hybrid DFT (HSE06) predicts that ZrO2 in the polar orthorhombic phase (space group Pca2_1, No. 29) with uncompensated V_O on 6.25% of O sites (stress-free, Zr32O60 cell) (remark: not checked against measurements) has a mean static permittivity (at fixed strain) of 24.6, a mean optical permittivity of 5.47, a static permittivity along the long axis a (at fixed strain) of 21.5, a static permittivity along b (at fixed strain) of 26.0 and a static permittivity along the polar axis c (at fixed strain) of 26.4.
r2SCAN+rVV10 predicts that a free-standing (111) film of 5 cation layers cut from polar orthorhombic (Pca21) HfO2 (polar axis c, with 3 HCl taken up on each face per 45 Å² cell) (remark: not checked against measurements; includes the effect of the field from its faces' net charge) has an excess energy per surface area (mean of both faces, relative to the crystal and free HCl at 0 K) of 0.136 J/m², an energy relative to the bulk monoclinic (P21/c) phase and free HCl at 0 K of 82.8 meV per cation and an energy change from the bare film (per HCl taken up, negative if favorable) of -1.521 eV.
r2SCAN ΔSCF gives Hf_Al in sapphire (aluminium oxide) (charge -1, atom: Hf with 6 O at 2.03 to 2.22 Å, part of the defect) (remark: such values missed their lab check, which had only other elements; the frozen core may make Hf's shifts 10 to 20% too large) a core-level Hf 4f binding-energy shift (relative to Hf on Al's site at charge +1) of -2.91 eV, an initial-state part of the Hf 4f shift (relative to Hf on Al's site at charge +1) of -2.50 eV and a final-state (screening) part of the Hf 4f shift (relative to Hf on Al's site at charge +1) of -0.41 eV.
r2SCAN+rVV10 predicts that InEt3 adsorbed on hydroxylated wurtzite ZnO(0001), with 5.6 bridging OH per nm² (coverage 0.92 per nm², intact) (remark: the slab has an unscreened polarization field; at best metastable, as a reacted form is lower in r2SCAN+rVV10; a bond of the surface opens) has a shortest bond from adsorbate In to surface O of 2.18 Å and a largest change in In-C bond length on adsorption of 0.063 Å.
ωB97M-V/SMD//B3LYP-D4 predicts that the first transition state in the aqueous cleavage of the Si-O bond of Si(OSiH3)2F-OSiH3 (a cluster model of SiO2) by HF with HCl (3 further explicit waters, etchant at 1 mol/L, its parts already together, associative path; at this point: Si-F forms and H transfer) has a Si-O Wiberg bond order (bond to the leaving group) of 0.75, an intrinsic atomic orbital charge on the central Si of 1.95 e, an intrinsic atomic orbital charge on the leaving O of -1.00 e and a Si-F Wiberg bond order (forming bond) of 0.21.
PBEsol + Boltzmann transport with a constant mean free path gives CaPtSb (Pnma) (r2SCAN structure, axes b < a < c) (remark: not checked against measurements) a transverse orbital magnetoresistance Δρ/ρ (averaged over three axes, with field times mean free path at 100 T nm) of 2.0 %, a transverse orbital magnetoresistance Δρ/ρ (averaged over three axes, with field times mean free path at 1000 T nm) of 48 %, a longitudinal orbital magnetoresistance Δρ/ρ (averaged over three axes, with field times mean free path at 100 T nm) of 0.94 % and a longitudinal orbital magnetoresistance Δρ/ρ (averaged over three axes, with field times mean free path at 1000 T nm) of 22 %.
transition-state theory on rev-vdW-DF2//r2SCAN+rVV10 predicts that the etch step (*Ge)2(*GeF)SiF + HF(g) → (*Ge)(*GeF)SiF2 + *GeH (HF breaking the Si-Ge back bond) on Si0.5Ge0.5(100)-2×1 with one F saturating the dangling bond of each dimer atom (at the Si that starts bonded to F at 1.59, Ge at 2.38, Ge at 2.38 and Ge at 2.46 Å, whose 2.38 Å bond breaks, 1.22 nm² cell) (remark: r2SCAN+rVV10 missed its lab check on barriers; one random arrangement of the alloy) has a log10 of the rate of crossing the barrier in s⁻¹ (from the gas at 1 Torr, per free site, 25 °C) of -12.9, a log10 of the rate of crossing the barrier in s⁻¹ (from the gas at 1 Torr, per free site, 250 °C) of -6.2, a log10 of the rate of crossing the barrier in s⁻¹ (from the gas at 1 Torr, per free site, 600 °C) of -2.5, a log10 of the rate constant of crossing the barrier in s⁻¹ (from the adsorbed state, 25 °C) of -10.9, a log10 of the rate constant of crossing the barrier in s⁻¹ (from the adsorbed state, 250 °C) of -0.8 and a log10 of the rate constant of crossing the barrier in s⁻¹ (from the adsorbed state, 600 °C) of 4.5.
hybrid DFT (HSE06) predicts that the Σ35 (513)[11-2] symmetric tilt grain boundary in diamond-cubic Si (remark: not checked against measurements) has a work of separation of 3.00 J/m².
DFT (r2SCAN) predicts that an O atom (neighbours Ga at 1.85 Å (which has 4 O), Zn at 1.91 Å (3 O), Ga at 1.92 Å (3 O); 3.1 Å from the defect) at an O vacancy (charge +1; the missing O was bonded to 1 Ga and 2 Zn; nearest metals Ga at 1.8 Å, Zn at 2.6 Å, Zn at 2.8 Å, In at 3.0 Å and Ga at 3.7 Å) in InGaZnO4 in a low-density amorphous state at 4.75 g/cm³ (remark: a learned potential made the glass; this form is never the stable one in HSE06) has a net s spin on the atom (in its PAW sphere) of 0.011 electrons and a net p spin on the atom (in its PAW sphere) of 0.065 electrons.
rev-vdW-DF2 predicts that COOH* dissociation into CO* and OH* on the Co/Si-terminated CoSi2(110) surface (remark: this method missed its lab check; the saddle is mainly another motion than the bond's breaking) has an activation barrier from the adsorbed reactant of 0.86 eV.
harmonic transition-state theory on r2SCAN+rVV10//rev-vdW-DF2 gives the reaction cyclo[C(CHCH2)CHCHCHCHCH]* → cyclo[C(CHCH)CHCHCHCHCH]* + H* on Ru(10-11) (remark: the same calculation in rev-vdW-DF2 missed its lab check on barriers) a log10 of the forward rate constant in s⁻¹ (200 °C) of 9.7, a log10 of the forward rate constant in s⁻¹ (300 °C) of 10.3, a log10 of the forward rate constant in s⁻¹ (400 °C) of 10.7, a log10 of the backward rate constant in s⁻¹ (300 °C, per site at unit coverages) of 6.9 and a log10 of the reaction probability per collision from the gas (300 °C) of 0.0.
harmonic transition-state theory on RPBE//rev-vdW-DF2 gives the surface reaction cyclo[CH2CH2CH2CHCH](ads) → cyclo[CH2CH2CHCHCH](ads) + H(ads) on CoAl(110) with mixed Al/Co termination a log10 of the forward rate constant in s⁻¹ (200 °C) of 7.8, a log10 of the forward rate constant in s⁻¹ (300 °C) of 8.8, a log10 of the forward rate constant in s⁻¹ (400 °C) of 9.5, a log10 of the backward rate constant in s⁻¹ (300 °C, per site at unit coverages) of 6.9 and a log10 of the reaction probability per collision from the gas (300 °C) of -7.5.
RPBE//r2SCAN+rVV10 predicts that (dimethylamino)trimethylsilane adsorbed on bare TiN(100) slab (1.16 nm² cell) (remark: not checked against measurements) has a molecular adsorption energy (negative if bound) of 0.67 eV.
PBE0-D3(BJ)/SMD//B3LYP-D4 predicts that the breaking of the Si-O bond in a cluster model of SiO2, Si(OSiH3)2(OH)-OH, by HF with H3O⁺ participation in the aqueous phase (3 further explicit waters, etchant at 1 mol/L, its parts already together, associative path) (remark: this method missed its lab check) has a Gibbs energy of the fifth transition state relative to the separated reactants (Si-O breaks, 25 °C) of 38.4 kJ/mol and a Gibbs energy of the product complex relative to the separated reactants (25 °C) of -0.1 kJ/mol.
DFT (r2SCAN) predicts that oxygen vacancy in TiN(001)/a-Ta2O5/TiN(001) stack with 5.2 extra O atoms per nm² (2.0 Å from the electrode's outer plane at interface 1, at a site bonded to 1 Ta + 1 Ti, 8.6×10¹³ per cm²) (remark: one site in one model; only its sign was checked against measurements) has a shift of the electron barrier (positive if the effective work function rises) of -0.02 eV.
r2SCAN+rVV10 predicts that the 180° domain wall on (010) in polar orthorhombic (Pca21) Hf0.5Zr0.5O2 (with the tetragonal pattern kept and the polar layers in register, cations ordered in planes that alternate along c, at -2% biaxial strain across the polar axis) (remark: not checked against measurements) has a calculated band gap (of a single domain, on the supercell's k-mesh) of 4.52 eV, a calculated band gap (with the walls, on the supercell's k-mesh) of 4.42 eV, a valence band edge relative to a single domain's of 0.12 eV and a conduction band edge relative to a single domain's of 0.01 eV.